Rb(HNO3)3(NO3) (P63) by r²SCAN+rVV10 => net moment 0.00 μB per atom
tetragonal TaMo₂Ga₂B₄ (P4₂/mmc) by DFT (r2SCAN) => net moment 0.00 μB per atom
triclinic Al₃₁Ge₂Sb₁₅As₁₆ (P1) by HSEsol => net moment 0.00 μB per atom
Ni2BiTe (P-6m2) by DFT (r2SCAN) => net moment 0.00 μB per atom
orthorhombic NaCuO₂ (Pmmn) by r²SCAN+U+rVV10 => net moment 0.00 μB per atom
orthorhombic TaNi₅BiSe (Cmmm) by r²SCAN+rVV10 => net moment 0.00 μB per atom
orthorhombic RbV₁₂S₄ (Cmmm) by DFT (r2SCAN) (remark: the magnetic order is undecided) => net moment 0.04 μB per atom
cubic LiBa₂IrO₆ (Fm3̄m) by DFT (r2SCAN) => net moment 0.00 μB per atom
scheelite-type SrCrO₄ by DFT (r2SCAN) => net moment 0.00 μB per atom
monoclinic Mn₂ZrF₈·6H₂O (C2/c) by r²SCAN+U+rVV10 => net moment 0.00 μB per atom
tetragonal Mg₃Pt₆HgGa₂ (I4/mmm) by DFT (r2SCAN) => net moment 0.00 μB per atom
sarcopside Fe₃(PO₄)₂ by r²SCAN+U (remark: the magnetic order is undecided) => net moment 0.31 μB per atom
Mg6Zn11As2Te14 (Fmm2) by DFT (r2SCAN) => net moment 0.00 μB per atom
chalcopyrite MgSiN₂ (I4̄2d) by DFT (r2SCAN) => net moment 0.00 μB per atom
orthorhombic Cs₃SbO₄ (Pnma) by DFT (r2SCAN) => net moment 0.00 μB per atom
TaNiP (Pnma) by DFT-PBEsol => net moment 0.00 μB per atom
orthorhombic Pt₃CuAl (Cmcm) by DFT (r2SCAN) => net moment 0.00 μB per atom
monoclinic BaSc₈SnSb₄Te₅ (P2/m) by DFT (r2SCAN) => net moment 0.00 μB per atom
RuOsAl2Si (I4mm) by DFT (r2SCAN) => net moment 0.00 μB per atom
rhombohedral La₃₁IrO₄₈ (R3̄) by hybrid DFT (HSE06) => net moment 0.00 μB per atom
orthorhombic BeSiAs₂ (Pca2₁) by r²SCAN+rVV10 => net moment 0.00 μB per atom
rock-salt TiC by DFT-PBEsol => net moment 0.00 μB per atom
Bi2Sn2O7 (P41212) by r²SCAN+rVV10 => net moment 0.00 μB per atom
rhombohedral Sr₂Ag₂SeSF₂ (R3m) by r²SCAN+rVV10 => net moment 0.00 μB per atom
orthorhombic MnAlB₄ (Pbam) by DFT (r2SCAN) => net moment 0.00 μB per atom
ZnInAsSe3 (Pmn21) by r²SCAN+rVV10 => net moment 0.00 μB per atom
triclinic Mn₂Fe₇Si₃ (P1̄) by DFT (r2SCAN) => net moment 1.89 μB per atom
cubic IrPd₃Pt₄Si₄ (P4̄3m) by OFR2 => net moment 0.00 μB per atom
Ir2TaGa (Fm-3m) by DFT (r2SCAN) => net moment 0.45 μB per atom
elpasolite Cs₂NaLaI₆ by hybrid DFT (HSE06) => net moment 0.00 μB per atom
trigonal Sc₃Hf₆Ti₃AsTe₂₃ (P31m) by DFT (r2SCAN) => net moment 0.00 μB per atom
tetragonal Ti₂Ru₂Au₂Al (I4/mmm) by DFT (r2SCAN) => net moment 0.00 μB per atom